Computed values

We ran HISS on interstitial oxygen in amorphous gallium zinc oxide (Ga:Zn = 1:2) (site relaxing to an O–O peroxide dimer in the 0 charge state, with neighbors Ga at 1.89 Å and Zn at 1.98 Å on one end, two Zn at 1.96 and 1.98 Å on the other) (remark: a learned potential made the glass; not checked against measurements, and a related check on crystals missed; one site in one model) and found that its transition level below conduction band (0/-2) is 1.66 eV and its transition level above valence band (0/-2) is 2.15 eV. We ran r2SCAN+rVV10 on atomic H adsorbed on Si(100)-(2×1), with one NH2 and one H on each dimer, and every NH2 on the same side of the row (coverage 0.85 per nm²) (remark: not checked against measurements; a self-trapped state could be lower; the gap nearly closes, so it's sensitive to the cell and method) and found that its adsorption energy (negative if bound) is -1.48 eV and its adsorption energy (against half a free H2 molecule) is 0.86 eV. We ran DD-RSH-CAM on interstitial H in zinc-blende AlP (F-43m) (remark: this method missed its lab check) and found that its transition level above valence band (+1/-1) is 1.50 eV and its transition level below conduction band (+1/-1) is 0.99 eV. When N on O's site in amorphous In-Zn oxide (In:Zn = 5:1) (at an O site originally bonded to Zn at 1.86 Å, Zn at 1.98 Å, In at 2.04 Å) is calculated with HSE06 (relaxed in HSE06) (remark: a learned potential made the glass; not checked against measurements, and a related check on crystals missed; one site in one model), the reaction energy of filling the O vacancy (negative if favourable) (from ½N2, charge 0 when empty and -1 when filled, Fermi level at the conduction band minimum) is 2.70 eV and the reaction energy of filling the O vacancy (negative if favourable) (from ½N2, charge +2 when empty and -1 when filled, Fermi level at the conduction band minimum) is 2.02 eV. When an O atom (bonded to 1 In, 1 Ga and 1 Zn; 3.87 Å from the defect) at interstitial H (charge -1; as H on metal; nearest metals In at 1.8 Å, In at 2.9 Å, Zn at 3.3 Å, In at 3.4 Å and Zn at 3.5 Å) in amorphous InGaZnO4 of low density (5.24 g/cm³) is calculated with r²SCAN (remark: not checked against measurements; a learned potential made the glass; usually not the lowest form at this charge; without the cell's charged background, about 0.2 eV higher per unit of positive charge; with the core hole its sign may differ), the initial-state O 1s binding-energy shift (relative to its element's mean in the defect-free film) is -0.51 eV and the initial-state O 1s binding-energy shift (relative to the same atom without the defect) is -0.20 eV. We ran r2SCAN+rVV10 on rescaled r2SCAN geometries on N trapped at a vacancy of Al in RuAl (Pm-3m) (N next to 1 Al and 4 Ru, one Ru atom moved from its own site to a site of Al, including the vacancy's formation, N taken from N2 gas, removed Al referred to the pure element) (remark: not checked against measurements) and found that its solution energy (without zero-point energy) is 3.78 eV and its solution energy (with zero-point energy from r2SCAN) is 3.82 eV. When a Zn atom (bonded to 3 O and 1 H; to 3 O without the defect; 1.69 Å from the defect) at interstitial H (charge -1; as H on metal; nearest metals Zn at 1.7 Å, Zn at 1.7 Å, In at 2.5 Å, Ga at 3.0 Å and Zn at 3.2 Å) in amorphous phase of In-Ga-Zn-O with 2:1:1 cation stoichiometry is calculated with LAK on r2SCAN geometries (remark: such values missed their lab check; a learned potential made the glass; usually not the lowest form at this charge), the quadrupole coupling C_Q of ⁶⁷Zn is -18.4 MHz. When the decomposition of chemisorbed or physisorbed AlH(CH3)Cl to surface-bound AlH(CH3) and Cl on Al/Ir-terminated IrAl(110) is calculated with rev-vdW-DF2 (remark: this method missed its lab check), the energy of the transition state relative to the gas-phase reactant is -2.81 eV. We ran HSE06 ΔSCF on r2SCAN+rVV10 geometries on a C atom (bonded to 3 H and Si; one of 3 alike) of intact adsorbed SiMe3(OEt) on hydroxylated m-HfO2(-111) slab with 2.3 singly coordinated and 2.3 bridge-bonded OH groups per nm² of surface (adsorbate coverage of 0.76 per nm²) (remark: not checked against measurements) and found that its core-level C 1s binding-energy shift (relative to C bonded to 3 H and Si in gaseous SiMe3(OEt)) is -0.53 eV. We ran r2SCAN+rVV10 on aluminum and tantalum co-doped ZrO2, antipolar orthorhombic phase (Pbca), at 12.5% and 12.5% of cation sites, respectively (fully relaxed Zr24Al4Ta4O64 supercell, one special quasi-random structure) and found that its mean Bader charge of Al is 2.60 e, its mean Bader charge of Zr is 2.69 e, its mean Bader charge of Ta is 3.03 e and its mean Bader charge of O is -1.36 e. When Cu(C) in 3C-SiC (F-43m, No. 216) (q = +3, Cu displaced from the lattice site on relaxation, similar to a vacancy–interstitial complex, without phonon–carrier scattering) is calculated with HSE06 (partly with r2SCAN force constants) + T-matrix and Boltzmann transport (remark: the same calculation in r2SCAN missed its lab check on dopants that give free carriers; the defect's scattering is probably a little low; may not be converged in the phonon mesh; from a small supercell, whose images affect the defect strongly), the threshold defect concentration (lowering the lattice thermal conductivity at 300 K by 10%) is 1.5e+18 cm⁻³ and the threshold defect concentration (lowering the lattice thermal conductivity at 300 K by 50%) is 3.1e+19 cm⁻³. When Sb on Zn's site in wurtzite ZnO (P63mc) (charge +2, spin 1/2, about C3v symmetry, nucleus: Zn with 4 O at 1.93 to 2.11 Å, 3.31 Å from the atom with the most spin, mean of 3 alike) is calculated with HSE (remark: this charge is never the stable one; the isotropic part lacks core polarization), the isotropic ⁶⁷Zn hyperfine coupling a is -0.47 MHz and the axial ⁶⁷Zn hyperfine coupling b (A∥ = a + 2b) is 0.31 MHz. We ran rev-vdW-DF2 on the conversion of HCl* + O* to OH* + Cl* over δ-Ni2Si(100) with Ni termination (b the shortest axis, c the longest) (remark: not checked against measurements) and found that its reaction energy (each species adsorbed separately) is -1.19 eV. When gaseous GaMe2(PH3) (name: dimethyl(phosphine)gallium) is calculated with binary-encounter-Bethe (BEB) theory on Hartree-Fock orbitals with an ωB97M-V threshold (remark: not checked against measurements), the total electron-impact ionization cross section at 8 eV is 0.574 Å², the total electron-impact ionization cross section at 10 eV is 1.10 Å², the total electron-impact ionization cross section at 12 eV is 1.85 Å², the total electron-impact ionization cross section at 15 eV is 3.21 Å², the total electron-impact ionization cross section at 20 eV is 6.58 Å² and the total electron-impact ionization cross section at 30 eV is 10.9 Å². When Cd in hcp Ti at the symmetric tilt grain boundary with boundary plane (11-21) and rotation axis [1-100] (Γ = 1/0.74 atoms/nm²) is calculated with r²SCAN (remark: this method missed its lab check), the segregation energy from a substitutional site in bulk Ti (negative if bound) (most stable site) is -0.04 eV. When an O vacancy in an Mo(110)-electrode stack of amorphous SiO2 holding 1.8 more O per nm² (in amorphous SiO2, 3.6 Å from the outermost electrode layer at interface 2, site with 2 Si nearest neighbours, areal density 8.9×10¹³ cm⁻²) is calculated with LAK (remark: one site in one model), the number of Bader electrons that the electrode gains from the defect is -0.06. We ran RPBE//rev-vdW-DF2 on Co(cyclo[CCHCHCHCH]) adsorbed on Co/Si-terminated CoSi(100) (remark: the same calculation in rev-vdW-DF2 missed its lab check) and found that its formation energy (against Co(s), CH4(g) and H2(g)) is 6.59 eV. We ran HSE06 on r2SCAN geometries on a Ga atom (bonded to 5 O at 1.82 to 2.06 Å) in amorphous In-Ga-Zn oxide (In:Ga:Zn = 1:3:6) (defect-free, quenched sample 4) (remark: such values missed their lab check; a learned potential made the glass) and found that its quadrupole coupling C_Q of ⁷¹Ga is -11.5 MHz. When interstitial F next to interstitial F in wurtzite GaN (P63mc) (in its lowest form at each charge) is calculated with DD-r2SCAN (remark: not checked against measurements), the relaxation volume (charge -1, Fermi level at the valence band top) is 15.7 Å³, the relaxation volume (charge -1, Fermi level at the conduction band bottom) is 9.7 Å³, the slope of the formation energy with tensile biaxial strain in the (001) plane (charge -1, Fermi level at the valence band top) is -128 meV/%, the slope of the formation energy with tensile strain under uniaxial stress along [100] (charge -1, Fermi level at the valence band top, minimum over orientations) is -50 meV/% and the slope of the formation energy with tensile strain under uniaxial stress along [100] (charge -1, Fermi level at the valence band top, maximum over orientations) is -30 meV/%. We ran ωB97M(2)//PBE0-D3(BJ) on the gas-phase reaction TiCl2(NH2)2 → TiCl2(NH2) + NH2 (remark: not checked against measurements) and found that its bond dissociation enthalpy at 298 K is 341.0 kJ/mol. When an O vacancy in amorphous In-Ga-Zn oxide (In:Ga:Zn = 1:1:4) (mean over sites) is calculated with r2SCAN + transition-state theory (remark: a learned potential made the glass; not checked against measurements), the log10 of the lowest-barrier hop's rate per second (charge +2, the vacancy moves, at 100 °C) is 5.3, the log10 of the lowest-barrier hop's rate per second (charge +2, the vacancy moves, at 250 °C) is 7.5 and the log10 of the lowest-barrier hop's rate per second (charge +2, the vacancy moves, at 400 °C) is 8.8. When a free-standing (-111) film of 5 cation layers cut from monoclinic (P21/c) Hf0.5Zr0.5O2 (Hf and Zr in alternate planes, with 4 × (O replaced by 2 F) on each face per 44 Å² cell) is calculated with r2SCAN+rVV10 (remark: not checked against measurements), the mean bond length in cation layer 1 (counted from the face with the higher vacuum level) is 2.103 Å, the mean bond length in cation layer 2 (counted from the face with the higher vacuum level) is 2.135 Å, the mean bond length in cation layer 3 (counted from the face with the higher vacuum level) is 2.134 Å, the mean bond length in cation layer 4 (counted from the face with the higher vacuum level) is 2.132 Å and the mean bond length in cation layer 5 (counted from the face with the higher vacuum level) is 2.105 Å. We ran r²SCAN on a Si dangling bond (backed by three O) with added SH near the interface of SiO2 on the polar faces of 4H-SiC (4.6 Å into a-SiO2 from interface 1 (a-SiO2 on Si-face (0001) 4H-SiC)) (remark: one site in one model; shallow levels aren't counted; a lower structure may be missing) and found that its stable charge across the gap of 4H-SiC is 0.00 e. We ran ωB97M-V//ωB97X-D3(BJ) on the gas-phase dissociation Si(NiPr2)⁻ → Si + NiPr2⁻ (remark: not checked against measurements; a ground state's spin is unsure; more diffuse functions might bind the anion more) and found that its dissociation energy at 0 K is 3.19 eV.